Calculated properties

1. (211)-oriented B2 HfOs surface: DFT-r2SCAN surface energy 3.1 J/m²